DFT results

| crystal | symmetry | case | method | hole conductivity effective mass (directional harmonic mean) [m₀] | energy difference ΔE with respect to the unstrained lattice [meV per atom] | mean in-plane stress σ_∥ (positive = tensile) [GPa] |
|---|---|---|---|---|---|---|
| Mo2SeTe3 | P3m1 | +1.5% biaxial strain in the (0001) plane | PBE+D3(BJ) | 1.177 | 5.164 | 2.438 |